First-principles data

orthorhombic SnH4 (space group Cmcm, orthorhombic) by LDA → density of states within about 0.2 eV of the Fermi level 0.142 states/eV per atom
tetragonal Ga4Al (space group P4/nbm, tetragonal) by AM05 → density of states within about 0.2 eV of the Fermi level 0.396 states/eV per atom
A15 IrMo3, +0.75% (110) biaxial strain by PBEsol → density of states within about 0.2 eV of the Fermi level 1.192 states/eV per atom, energy relative to the unstrained cell 2.402 meV/atom, mean in-plane stress, positive in tension 3.422 GPa
tetragonal Cu2Co (space group I4/mmm, tetragonal) by r²SCAN (remark: doubtful: the run may have ended in a false, metastable or unconverged electronic or spin state) → density of states within about 0.2 eV of the Fermi level 0.655 states/eV per atom, mean Fermi velocity 4.180 10⁵ m/s, spin polarisation near the Fermi level -58.97 %, largest spin moment on one atom 1.856 μB